Task: estimate the GGA-PBEsol result for the Fe-Ir compound Fe₅Ir₄ [#139] (remark: not the ground state).
Answer: elastic tensor component C13 166.7 GPa, elastic tensor component C33 325.4 GPa, elastic tensor component C44 201.2 GPa, maximum spin magnetic moment on a single atom 1.958 μ_B, polycrystalline Poisson's ratio ν (Hill average) 0.237 and longitudinal sound velocity vl (polycrystalline) 5.292 km s⁻¹

Task: estimate the GGA-PBEsol result for ScZrAl [I4mm].
Answer: elastic tensor component C13 81.35 GPa, elastic tensor component C33 107.7 GPa, elastic tensor component C44 93.31 GPa, polycrystalline Poisson's ratio ν (Hill average) 0.277, longitudinal sound velocity vl (polycrystalline) 5.825 km s⁻¹ and polycrystalline transverse sound velocity 3.237 km s⁻¹

Q: What does GGA-PBEsol give for the Mo-Pt-Ag compound MoPt₂Ag [#123]?
A: The elastic tensor component C13 is 170.0 GPa, the elastic tensor component C33 is 306.0 GPa, the elastic tensor component C44 is 97.82 GPa, the polycrystalline Poisson's ratio ν (Hill average) is 0.311, the longitudinal sound velocity vl (polycrystalline) is 4.685 km s⁻¹ and the polycrystalline transverse sound velocity is 2.453 km s⁻¹.

Q: What does GGA-PBEsol give for MnRh5Cu2 [I4/mmm]?
A: The elastic tensor component C13 is 183.6 GPa, the elastic tensor component C33 is 303.2 GPa, the elastic tensor component C44 is 157.8 GPa, the maximum spin magnetic moment on a single atom is 2.410 μ_B, the polycrystalline Poisson's ratio ν (Hill average) is 0.281 and the longitudinal sound velocity vl (polycrystalline) is 5.910 km s⁻¹.

Q: What does GGA-PBEsol give for Cs4BeP2 [R-3m]?
A: The elastic tensor component C13 is 6.18 GPa, the elastic tensor component C33 is 35.89 GPa, the elastic tensor component C44 is 5.35 GPa, the polycrystalline Poisson's ratio ν (Hill average) is 0.296, the longitudinal sound velocity vl (polycrystalline) is 2.613 km s⁻¹ and the polycrystalline transverse sound velocity is 1.406 km s⁻¹.

Q: What does r2SCAN meta-GGA give for PtCoGe [P3m1] (remark: doubtful: it relaxed to a cell whose proportions differ from the given one's by over 8%)?
A: The elastic tensor component C13 is 120.7 GPa, the elastic tensor component C33 is 141.7 GPa, the elastic tensor component C44 is 31.44 GPa, the maximum spin magnetic moment on a single atom is 1.703 μ_B, the polycrystalline Poisson's ratio ν (Hill average) is 0.381 and the longitudinal sound velocity vl (polycrystalline) is 4.003 km s⁻¹.

Q: What does r2SCAN meta-GGA give for the Hf-Ni-Zn compound HfNi₆Zn [#187]?
A: The elastic tensor component C13 is 136.3 GPa, the elastic tensor component C33 is 316.1 GPa, the elastic tensor component C44 is 55.26 GPa, the maximum spin magnetic moment on a single atom is 0.201 μ_B, the polycrystalline Poisson's ratio ν (Hill average) is 0.358 and the longitudinal sound velocity vl (polycrystalline) is 5.086 km s⁻¹.

Q: What does GGA-PBEsol give for the Sr-Cu-Bi compound SrCuBi [#187]?
A: The elastic tensor component C13 is 16.54 GPa, the elastic tensor component C33 is 72.12 GPa, the elastic tensor component C44 is 21.30 GPa, the polycrystalline Poisson's ratio ν (Hill average) is 0.257, the longitudinal sound velocity vl (polycrystalline) is 3.391 km s⁻¹ and the polycrystalline transverse sound velocity is 1.940 km s⁻¹.

Q: What does GGA-PBEsol give for the Ca-Au-Bi compound Ca₈AuBi₅ [#82]?
A: The elastic tensor component C13 is 18.91 GPa, the elastic tensor component C33 is 72.70 GPa, the elastic tensor component C44 is 12.50 GPa and the polycrystalline Poisson's ratio ν (Hill average) is 0.287.

Q: What does GGA-PBEsol give for chromium tin oxide (CrSnO₄) [#119]?
A: The elastic tensor component C13 is 139.1 GPa, the elastic tensor component C33 is 241.2 GPa, the elastic tensor component C44 is 28.96 GPa, the maximum spin magnetic moment on a single atom is 1.803 μ_B, the polycrystalline Poisson's ratio ν (Hill average) is 0.389 and the longitudinal sound velocity vl (polycrystalline) is 6.766 km s⁻¹.

Q: What does GGA-PBEsol give for Mn₂Zr₂CGe₂ [#139]?
A: The elastic tensor component C13 is 70.06 GPa, the elastic tensor component C33 is 346.8 GPa, the elastic tensor component C44 is 74.24 GPa, the maximum spin magnetic moment on a single atom is 0.941 μ_B, the polycrystalline Poisson's ratio ν (Hill average) is 0.252 and the longitudinal sound velocity vl (polycrystalline) is 6.490 km s⁻¹.

Q: What does AM05 give for barium strontium sulfide (Ba₂SrS₃) [#164]?
A: The elastic tensor component C13 is 32.62 GPa, the elastic tensor component C33 is 74.99 GPa, the elastic tensor component C44 is 36.01 GPa, the polycrystalline Poisson's ratio ν (Hill average) is 0.249, the longitudinal sound velocity vl (polycrystalline) is 4.493 km s⁻¹ and the polycrystalline transverse sound velocity is 2.597 km s⁻¹.

Q: What does GGA-PBEsol give for the W-Ru-Al compound WRu₂Al [#123]?
A: The elastic tensor component C13 is 224.3 GPa, the elastic tensor component C33 is 366.1 GPa, the elastic tensor component C44 is 170.9 GPa, the polycrystalline Poisson's ratio ν (Hill average) is 0.292, the longitudinal sound velocity vl (polycrystalline) is 6.002 km s⁻¹ and the polycrystalline transverse sound velocity is 3.256 km s⁻¹.

Q: What does GGA-PBEsol give for lanthanum bismuth sulfide (La₂BiS) [#166]?
A: The elastic tensor component C13 is 54.73 GPa, the elastic tensor component C33 is 92.16 GPa, the elastic tensor component C44 is 56.24 GPa, the polycrystalline Poisson's ratio ν (Hill average) is 0.278, the longitudinal sound velocity vl (polycrystalline) is 3.959 km s⁻¹ and the polycrystalline transverse sound velocity is 2.196 km s⁻¹.

Task: estimate the GGA-PBEsol result for ordered BeSn₀.₅Ge₀.₅P₂ [#82].
Answer: elastic tensor component C13 55.47 GPa, elastic tensor component C33 140.7 GPa, elastic tensor component C44 69.00 GPa, polycrystalline Poisson's ratio ν (Hill average) 0.224, longitudinal sound velocity vl (polycrystalline) 6.521 km s⁻¹ and polycrystalline transverse sound velocity 3.890 km s⁻¹

Task: estimate the GGA-PBEsol result for calcium tin telluride (CaSn₂Te₃) [#164].
Answer: elastic tensor component C13 34.45 GPa, elastic tensor component C33 67.03 GPa, elastic tensor component C44 41.58 GPa, polycrystalline Poisson's ratio ν (Hill average) 0.253, longitudinal sound velocity vl (polycrystalline) 3.702 km s⁻¹ and polycrystalline transverse sound velocity 2.128 km s⁻¹